Computed values

We ran RPBE//rev-vdW-DF2 on the reaction MoO2Br2* + Si* → MoO2Br* + SiBr* on Si-terminated tetragonal MoSi2(112) precovered with 12.1 O per nm² (surface cell area 1.24 nm²) (remark: the surface itself rearranges; the layer rearranges into a higher form than its reference, and a lower one may exist; it may split as it lands; the layer has a lower arrangement that the search missed; the barrier may be too high, as the path starts above the reactants' lowest state; the saddle has no imaginary mode on a rigid slab; may include a further rebuilding of the surface) and found that its activation energy E_a (reference: reactants adsorbed separately) is 4.05 eV.